First-principles data

With rev-vdW-DF2, we obtain for atomic H adsorbed on Si-terminated tetragonal MoSi2(112) precovered with 3.6 (Cp) per nm² (simulation cell of 1.65 nm² in the surface plane) (remark: the search may have missed a lower arrangement of the layer) a net atoms-in-molecules (AIM) charge of the adsorbate of -0.32 e, a work-function difference between the surface with and without the adsorbate of -0.02 eV and an upper end of the adsorbate's harmonic vibrational spectrum of 1764 1/cm. Calculations on the reaction N-H* + SiH2Me2 → N-SiHMe2* + H2 (first ligand exchange) on β-Si$_3$N$_4$(0001) with respective NH$_2$ and NH surface densities of 6.0 and 6.0 nm⁻² (periodic cell with a 1.50 nm² cross section) with HSE06-D3(BJ)//r2SCAN+rVV10 yield a calculated thin-slab E$_g$ including surface states prior to reaction of 4.14 eV, an E$_{HOMO}$ − E$_{vac}$ of the slab before the reaction step of -4.87 eV, a lowest unoccupied eigenvalue of the slab prior to the step (E$_{vac}$ = 0) of -0.73 eV, a calculated electronic gap of the thin slab model with its surface states in the TS structure of 4.20 eV, a calculated band gap of the thin slab after the reaction step (surface states included, any gas-phase product removed) of 4.28 eV and an E$_{HOMO}$ (slab, vs. vacuum, after reaction, any gas product removed) of -5.05 eV. With LAK on r2SCAN geometries, we obtain for magnesium-doped silicon (Fd-3m) with a substitutional dopant concentration of 7.7×10²⁰ cm⁻³ (1.56 at.%) (non-SOC calculation, ordered array of neutral impurities, host at its undoped r2SCAN lattice constants) (remark: not checked against measurements; its carriers are neither clearly free nor bound) a doping-induced conduction band edge shift (aligned at the host cores) of 0.067 eV, a band-unfolding weight of the CBM state of 96 %, a percentage contribution of magnesium to the conduction band minimum (CBM) of 0.5 % and an exchange splitting of the conduction band minimum (minority minus majority spin) of 0.021 eV. Calculations on one additional N atom incorporated in an amorphous Ti$_{35}$Al$_{15}$N$_{50}$ matrix (mean of the per-cell values) with DFT (r2SCAN) (remark: not checked against measurements; a learned potential made the glass) yield a zero-point vibrational energy correction to the dissolution energy at the most favourable site, with respect to N$_2$ gas of 0.02 eV. Calculations on defect complex of an oxygen vacancy and an added hydrogen atom near the a-HfO$_2$/a-SiO$_2$ heterointerface (in the amorphous SiO$_2$, 5.5 Å away from interface 1) with DFT (r2SCAN) (remark: one site in one model; the passivant doesn't stay bonded at the defect; not checked against measurements) yield a binding energy with respect to atomic H (positive = exothermic binding), q = +2 → +2 of 1.07 eV. With rev-vdW-DF2, we obtain for the band of the twist of CH2 bonded to C and Si (mixed with the rock of CH3 bonded to C; the lower in wavenumber of 2 such; one mode per cell) at the reacting site after the step O-H* + Si(nPr)Cl3 → O-Si(nPr)Cl2* + HCl on hydroxylated ($\bar{1}$11) surface of monoclinic HfO$_2$ with 2.3 terminal OH/nm² and 2.3 bridging OH/nm² (lateral cell size 1.3 nm²) (remark: not checked against measurements; the product may have lower forms) an absolute IR intensity A per cell (E-field perpendicular to the surface) of 0.1 km/mol. Calculations on the etch step (*Si)3Si(CH3) + HF(g) → (*Si)2SiF(CH3) + *SiH (HF breaking the Si-Si back bond) on (111)-oriented Si with 100% of its top-layer atoms carrying one CH$_3$ apiece (periodic slab with a lateral area of 1.15 nm²) with rev-vdW-DF2//r2SCAN+rVV10 (remark: not checked against measurements) yield a ΔE$_{rxn}$ (separated reactants → product, best site found) of 0.06 eV. Calculations on Zn at the Σ19 symmetric tilt GB with boundary plane (116) and tilt axis [1$\bar{1}$0] in bcc Mo (Mo-site substitution, solute areal density 1.63 nm⁻²) with PBEsol + Landauer transport (remark: the same calculation in r2SCAN missed its lab check on pure metals' clean boundaries; may not be converged) yield a solute-induced increase in specific grain boundary resistance of 0.022 fΩ m², an AR of 0.842 fΩ m², an average reflection probability R of 51.7 % and a G/A (Landauer) of 0.6141 ×10¹⁵ S/m². With hybrid DFT (HSE06), we obtain for a Si vacancy near the nitrided SiO$_2$/4H-SiC interfaces on both polar faces (5.8 Å into the 4H-SiC from interface 1, the Si face, (0001), of 4H-SiC against nitrided SiO2, at a site bonded to 4 C) (remark: one site in one model; the defect moves or rebonds away from this site; includes a wider rearrangement of the stack; this method missed its lab check) a defect effective U parameter centered on charge state +1 of 0.62 eV and a defect effective U parameter centered on charge state 0 of 0.13 eV. Calculations on a bromine-on-nitrogen substitution in hexagonal boron nitride with DD-RSH-CAM (remark: a charge may not be stable) yield a (2-/3-) level relative to the valence band maximum of 6.71 eV and a (2-/3-) level's depth below the conduction band minimum of 0.02 eV. Calculations on the gas-phase protolysis InCp + CH3OH → In(CH3O) + CpH with PW6B95-D3(BJ)//ωB97X-D3(BJ) (remark: the same calculation in ωB97M-V missed its lab check on activation energies; the saddle lies below the separated products) yield an activation enthalpy at 298 K relative to the separated reactants on the singlet surface of 66.3 kJ/mol. With r2SCAN+rVV10, we obtain for Si replacing one Ge atom in isolated 1L puckered GeSe (remark: such values missed their lab check) a (1+/0) level relative to the valence band maximum of -0.19 eV, a donor ionization energy (1+/0) of 1.80 eV and a defect level ε(+1/0) with respect to the vacuum level of -5.18 eV. Calculations on a Zn atom (bonded to 4 O; 3.26 Å from the defect) at interstitial H (charge +1; as a hydroxyl; nearest metals Ga at 2.6 Å, In at 2.7 Å, In at 2.8 Å, In at 2.9 Å and Zn at 3.3 Å) in amorphous multicomponent oxide with In, Ga and Zn cations in a mole ratio of 5:1:6 with HSE06 on r2SCAN geometries (remark: such values missed their lab check; a learned potential made the glass; the sign means little, as η is near 1) yield an electric quadrupole interaction constant C_Q(⁶⁷Zn) of 17.6 MHz. With ωB97M-V/SMD//B3LYP-D4, we obtain for W-N scission by OH⁻ at an oxidized W nitride surface (aqueous, cluster model WO$_2$(OH)-NHWO$_2$OH) (with 3 extra water molecules treated explicitly, 1 mol L⁻¹ etchant, via hydrolysis) (remark: this method missed its lab check; includes the metal's uptake of water; the metal may hold too few waters; forms with a further bridge, which can be much lower, were left out) an electronic complexation energy (reactant complex minus separated reactants) of -214.8 kJ/mol, a transition-state electronic energy for W–N bond cleavage relative to separated reactants of -192.1 kJ/mol and a product complex (PC) electronic energy relative to infinitely separated reactants of -275.0 kJ/mol. With RPBE//rev-vdW-DF2, we obtain for Si$_3$H$_8$(ads) → SiH$_3$SiHSiH$_3$(ads) + H(ads) on NiSi$_2$(111) (Si termination, Ni precoverage 15.6 nm⁻²) (simulation cell of 1.15 nm² in the surface plane) (remark: the barrier may be far too high, as the path may not begin at the reactant's lowest pose) an apparent activation energy relative to the gas-phase reactant of -1.34 eV. Calculations on a C atom (in C5H5; bonded to H and 2 C, and to Ta of the surface) of the adsorbed product of the step RuCp2 → Ru(C5H5)* + C5H5* on bare (110)-oriented tantalum surface (surface concentration Γ = 0.81 nm⁻²) with PBEsol ΔSCF on r2SCAN+rVV10 geometries (remark: not checked against measurements; the product may have lower forms) yield a work-function-corrected C 1s BE shift (adsorbate-free surface Φ added) relative to C bonded to H, 2 C and Ru in gas-phase Ru(C5H5)2 of -1.32 eV.